First-principles data

According to HSE06 on r²SCAN geometries, an O atom (bonded to 1 In, 2 Ga and 1 Zn; 3.32 Å from the defect) at interstitial H (charge +1; as a hydroxyl; nearest metals Ga at 2.5 Å, In at 2.7 Å, Ga at 2.9 Å, In at 3.1 Å and Zn at 3.1 Å) in non-crystalline InGaZnO4 formed by cooling at 3 kelvin per picosecond (remark: such values missed their lab check; a learned potential made the glass) has a ¹⁷O quadrupole coupling constant (C_Q) of -2.04 MHz.
According to hybrid DFT (HSE06), O-site Se (Se_O) in monoclinic Ga2O3 (charge +3, spin 1/2, on the O site with 3 Ga at a mean 1.91 Å, about C1 symmetry, nucleus: O with 1 Se at 1.78 Å and 2 Ga at 1.96 to 2.21 Å, 1.78 Å from the atom with the most spin) (remark: this charge is never the stable one) has a ¹⁷O Fermi contact term of -10.7 MHz, an A_dip(¹⁷O) (A∥ = A_iso + 2A_dip) of -15.1 MHz, a ¹⁷O nuclear quadrupole coupling e²Qq/h of -9.80 MHz, a quadrupolar asymmetry parameter ηQ of 0.42, an atomic spin population (Voronoi partitioning) of 0.074 electrons and an atomic s spin population ρs (PAW sphere) of 0.002 electrons.
At the PBEsol ΔSCF on r²SCAN+rVV10 geometries level, a surface Hf atom (bonded to 6 O, and to O of the adsorbate; 1.9 Å below the adsorbate-free surface's top heavy atom) beside intact adsorbed acetic acid on hydroxylated monoclinic HfO2(-111), with 2.3 terminal OH, 2.3 bridging OH and 2.3 H2O per nm² (coverage 0.76 per nm²) (remark: its lab check passed, but had no case like this; its calibration, in a metal, may not carry over; at best metastable, as a reacted form is lower; less sure for a transition metal in a compound) shows a Hf 4f7/2 core ionization energy (relative to the vacuum level of the surface with no adsorbate, calibrated using one experimental peak) of 20.85 eV.
At the HSE06 at r²SCAN's lattice level, N on O's site next to a vacancy of Sc in cubic Sc2O3 in Ia-3 (charge 0, C1 symmetry, local vibrational mode: the only one, mainly a stretch of O-N) (remark: its lab check passed, but had no case like this) shows a vibrational frequency in the harmonic approximation of 1527 cm-1.
According to DFT (r2SCAN), β-Ga2O3 (C2/m) with Mn on 4.17% of the Ga sites (1.6×10²¹ cm⁻³) (periodic array of neutral dopants, site beside 6 O, at the undoped r2SCAN lattice, site symmetry m, no spin-orbit coupling) (remark: not checked against measurements; another form is close in energy, and other methods may prefer it) has a centroid of the second-lowest minority-spin Mn d band in the conduction band, measured from the valence band maximum of 5.66 eV, a bottom of the second-lowest minority-channel Mn d state in the conduction band, referenced to the valence band top of 5.38 eV, a top of the second-lowest minority-spin Mn d state within the conduction band, measured from the VBM of 6.04 eV, a filling of the second-lowest minority-channel Mn d resonance in the conduction band of 0.0 % and a percentage of the second-lowest minority-spin Mn d level in the conduction band localized on Mn of 58 %.
According to r²SCAN+rVV10, the reaction B-O + H2S → B-SH + H-O of one molecule with one B-O bond in B- and P-doped silica glass with B:P:Si = 3:2:14 (simulated as Si28B6P4O75) (transition state of attack on B bonded to 3 O at one representative 1.38 Å bond, leaving O bonded to 1 B and 1 P, 142° bond angle at that O) (remark: the glass is a bond-switching model) has an imaginary frequency (rest of the glass fixed) of 824 cm-1, a B–O distance (attacked atom to leaving atom) of 1.67 Å, a distance of the molecule's sulfur atom from the attacked boron atom of 2.06 Å, a r(S_mol···H_transferred) of 1.66 Å and a distance of the transferred hydrogen atom from the leaving oxygen atom of 1.18 Å.
According to ωB97M-V/SMD//B3LYP-D4, the first transition state in the aqueous cleavage of the Hf-N bond of HfF3-NH2 (a cluster model of the oxidised surface of a nitride of Hf) by HF2⁻ (3 further explicit waters, etchant at 1 mol/L, a path on which the metal first binds the new group; at this point: Hf-F forms and H transfer) has a Hf(central)–N(leaving) Wiberg index of 0.35, an IAO partial charge of the central Hf of 1.82 e, a partial charge on the leaving nitrogen from intrinsic atomic orbital analysis of -0.80 e and a Hf-F WBO (bond being formed) of 0.11.
At the r²SCAN ΔSCF on r²SCAN+rVV10 geometries level, an O atom (in H3O2Si; bonded to O and Si) of the adsorbed product of the step O-SiH3* + H2O2 → O-SiH2(OOH)* + H2 (earlier: SiH3(NiPr2) binds at O-H and loses NiPr2 as HNiPr2) on hydroxylated α-cristobalite SiO2(101) (single silanols, 4.9 OH/nm²) (0.61 nm⁻² coverage) (remark: its lab check passed, but had no case like this; the product may have lower forms; less sure, as electrons probably drifted into a level that the hole pulls down) shows an O 1s core ionization energy (relative to the vacuum level of the surface with no adsorbate, calibrated using one experimental peak) of 539.15 eV, an EB(O 1s) − EB(substrate O 1s) of 1.18 eV and a final-state contribution to the O 1s core-level shift relative to the substrate peak of 0.09 eV.
According to HSE06 ΔSCF on r²SCAN+rVV10 geometries, a B atom (in B2H6; bonded to 4 H, and to Cu of the surface) of reacted B2H6 (rearranged) on clean (111)-oriented Cu2O surface (0.81 nm⁻² coverage) (remark: not checked against measurements; another termination may be more stable; the surface is metastable, as it has a lower form; includes a rearrangement of the slab; other products may be lower) has a B 1s core-level shift with respect to B bound to 4 H and another B in gaseous B2H6 of -3.06 eV.
At the PBEsol on rescaled r²SCAN geometries (VASP) level, an interstitial He atom at the (4,4) 4SSF on (0001) in SiC in P63mc, no. 186 (4H polytype, Zhdanov symbol read towards the Si-terminated face, charge state q = 0) (remark: not checked against measurements) shows a fault segregation energy, minimum-energy site near the middle of the fault, negative for attraction of -0.004 eV.
At the optB88-vdW//rev-vdW-DF2 level, the reaction Co(Me-amd)2* → Co(Me-amd)* + Me-amd* on Co/Si-terminated CoSi(100) precovered with 2.6 N(CH3)2 per nm² (1.56 nm² cell, Me-amd: N,N'-dimethylacetamidinate) (remark: the same calculation in rev-vdW-DF2 missed its lab check on clean surfaces' barriers; a lower path may have been missed; DFT didn't follow the whole path) shows an activation energy (Ea) relative to the adsorbed reactant state of 0.26 eV and a TS energy vs. gas-phase reactant of -2.63 eV.
According to rev-vdW-DF2, AlH(CH3)F/RuAl(110) with mixed Al/Ru termination (remark: this method missed its lab check; some starts fell apart, so it may be short-lived) has an Ead (negative = bound) of -2.78 eV and a ΔEf [Al(s), CH4(g), HF(g), H2(g) reference] of -3.06 eV.